First-principles data

lithium scandium cobalt selenide LiScCo$_{4}$Se$_{8}$ (F$\bar{4}$3m) by LDA → CBM effective mass 0.45 m_0